Simulation summary

Calculations on tetragonal Cd1 O2 Sn1 in P4/nmm with GLLB-SC yield a mean electron mass of 0.53 m_e.